{"formula": "Bi₂Sn₂Te₄S", "sg": "Cm, #8", "xc": "HSE06", "calculated bandgap energy [eV]": 0.00}
{"formula": "PtCu2Al", "sg": "P4/mmm", "case": "on the lattice of NiCu2Al", "xc": "HSE06", "calculated bandgap energy [eV]": 0.00}
{"formula": "InTlSeCl₆", "sg": "I4̄, #82", "xc": "GW (G0W0 from HSE06)", "calculated bandgap energy [eV]": 3.95}
{"formula": "Pb₃PtSr", "sg": "I4mm, #107", "case": "at 5 GPa", "xc": "r2SCAN+rVV10", "calculated bandgap energy [eV]": 0.00}
{"formula": "Ga₅PN₃Sb", "sg": "Imm2, #44", "xc": "HSE06", "calculated bandgap energy [eV]": 0.00}
{"formula": "SnAl₃Ta₂", "sg": "Fmmm, #69", "xc": "r2SCAN", "calculated bandgap energy [eV]": 0.00}
{"formula": "barium iron tantalate", "sg": "Fm3̄m, #225", "xc": "PBE0", "remark": "not the ground state", "calculated bandgap energy [eV]": 3.58}
{"formula": "BaSbAs", "sg": "Amm2, #38", "case": "at 4.5 GPa", "xc": "vdW-DF", "calculated bandgap energy [eV]": 0.00}
{"formula": "In₄CuAu", "sg": "P4/mmm, #123", "case": "+0.5% biaxial strain in the (110) plane", "xc": "PBEsol", "calculated bandgap energy [eV]": 0.00}
{"formula": "hcp iridium", "case": "+3.6% biaxial strain in the (11-20) plane, other dimensions held", "xc": "optB88-vdW", "calculated bandgap energy [eV]": 0.00, "observed": "unstrained Ir (phase not stated): band gap = 0 eV (metallic, no gap)"}
{"formula": "V₄C₂PS", "sg": "P6̄m2, #187", "xc": "HSEsol", "calculated bandgap energy [eV]": 0.00}
{"formula": "RbCsTeF₆", "sg": "P3, #143", "xc": "DD-RSH-CAM", "calculated bandgap energy [eV]": 9.00}
{"formula": "Al₃GaN₂P₂", "sg": "Pm, #6", "case": "+3% uniaxial strain along [001]", "xc": "TASK", "calculated bandgap energy [eV]": 1.60}
{"formula": "SrScSn", "sg": "P4/nmm", "xc": "HSEsol", "calculated bandgap energy [eV]": 0.00}
{"formula": "In3Al2P2Sb3", "sg": "R3m", "case": "-3% biaxial strain in the (0001) plane", "xc": "PBEsol0", "calculated bandgap energy [eV]": 0.97}
{"formula": "HfCu5Al", "sg": "P4/mmm", "xc": "r2SCAN", "calculated bandgap energy [eV]": 0.00}